P on In's site next to Sn on In's site in zinc-blende InP (space group F-43m) (charge +1, Cs symmetry, local vibrational mode: the 2nd highest of 11) was studied in r2SCAN, where its share of the mode's kinetic energy (on the defect's P) equals 0.52, its share of the mode's kinetic energy (on a P 2.26 Å from the defect's P, the highest in share of 3 such) equals 0.25, its share of the mode's kinetic energy (on a P 2.26 Å from the defect's P, the 2nd highest in share of 3 such) equals 0.15, its share of the mode's kinetic energy (on a P 2.26 Å from the defect's P, the 3rd highest in share of 3 such) equals 0.05 and its angle of the motion from a ⟨110⟩ direction (for the defect's P) equals 14 degrees. Ge replacing Ga adjacent to P replacing N in alpha-gallium mononitride (charge +1, Cs symmetry, local vibrational mode: the 2nd highest of 3, in a phonon gap) was studied in r2SCAN, where its share of the mode's kinetic energy (on the defect's P) equals 0.75, its share of the mode's kinetic energy (on a Ga 2.22 Å from the defect's P, the highest in share of 3 such) equals 0.12, its share of the mode's kinetic energy (on a Ga 2.22 Å from the defect's P, the 2nd highest in share of 3 such) equals 0.05, its share of the mode's kinetic energy (on a Ga 2.22 Å from the defect's P, the 3rd highest in share of 3 such) equals 0.03 and its angle of the motion from the c axis (for the defect's P) equals 24 degrees. Within r2SCAN, Sb replacing Si adjacent to an interstitial O atom in zinc-blende Si0.5Ge0.5 (an ordered alloy, charge -1, Cs symmetry, local vibrational mode: the 3rd highest of 8, mostly of atoms other than the defect's O) is found to have a share of the mode's kinetic energy (on a Si 1.75 Å from the defect's O, the higher in share of 2 such) of 0.39, a share of the mode's kinetic energy (on a Si 1.75 Å from the defect's O, the lower in share of 2 such) of 0.38 and a share of the mode's kinetic energy (on a nearby Ge) of 0.09. Mg replacing Si adjacent to an interstitial O atom in 4H-carborundum (space group No. 186) (4H polytype, charge +1, Cs symmetry, local vibrational mode: the only one, mainly a stretch of C-O) was studied in r2SCAN, where its share of the mode's kinetic energy (on a C 1.33 Å from the defect's O) equals 0.57, its share of the mode's kinetic energy (on the defect's O) equals 0.40 and its angle of the motion from the c axis (for the defect's O) equals 35 degrees. Ca replacing Hf adjacent to S replacing O in m-hafnium(IV) oxide (charge +4, at a 3-fold site of O, C1 symmetry, local vibrational mode: the 2nd highest of 3) was studied in r2SCAN (remark: the structure may be metastable in r2SCAN), where its share of the mode's kinetic energy (on an O 1.57 Å from the defect's S, the higher in share of 2 such) equals 0.41, its share of the mode's kinetic energy (on the defect's S) equals 0.23 and its share of the mode's kinetic energy (on an O 1.57 Å from the defect's S, the lower in share of 2 such) equals 0.22. N replacing S adjacent to Se replacing S in molybdenite (moly disulfide) (space group No. 194) (2H polytype, at the measured lattice, charge 0, C1 symmetry, local vibrational mode: the 4th highest of 4, mostly of atoms other than the defect's N, in a phonon gap) was studied in r2SCAN, where its share of the mode's kinetic energy (on a Mo 2.00 Å from the defect's N, the higher in share of 2 such) equals 0.19, its share of the mode's kinetic energy (on a Mo 2.00 Å from the defect's N, the lower in share of 2 such) equals 0.19, its share of the mode's kinetic energy (on a Mo 2.01 Å from the defect's N) equals 0.14 and its share of the mode's kinetic energy (on a nearby Se) equals 0.04. N replacing O adjacent to Si replacing Y in cubic yttrium sesquioxide (space group No. 206) (charge +3, C1 symmetry, local vibrational mode: the highest of 5, mainly a stretch of O-N) was studied in r2SCAN, where its share of the mode's kinetic energy (on the defect's N) equals 0.52, its share of the mode's kinetic energy (on an O 1.40 Å from the defect's N) equals 0.46 and its angle of the motion from a ⟨111⟩ direction (for the defect's N) equals 16 degrees.